Calculated properties

HSE predicts that the O_i-C_i complex in 4H-SiC [#186] (4H polytype, charge -1, spin 1/2, about Cs symmetry, nucleus: Si with 4 C at 1.82 to 1.93 Å and 1 O at 1.93 Å, 1.82 Å from the atom with the most spin) (remark: the isotropic part lacks core polarization) has a ²⁹Si principal hyperfine coupling constant (smallest in magnitude) of 31.7 MHz, a ²⁹Si hyperfine parameter A_2 (principal values ordered by magnitude) of 32.0 MHz and a ²⁹Si principal hyperfine coupling constant of largest magnitude of 33.7 MHz.